First-principles data

Formula & Symmetry & experiment & Functional & Bulk modulus [GPa] \\
\hline
rhombohedral Ta-Mo compound Ta$_4$Mo$_3$ & R3m & - & SevenNet-0 (machine-learned potential) & 226 \\
tetragonal Hf-Ag-Zn compound HfAg$_4$Zn$_5$ & P4/mmm & - & PBEsol & 117 \\
cubic AlN (aluminum nitride) & F$\bar{4}$3m & AlN (wurtzite, P63mc): bulk modulus = 220 GPa & HSE06 & 212 \\
monoclinic Al$_6$N$_4$AsP & Cm & - & PBEsol & 148 \\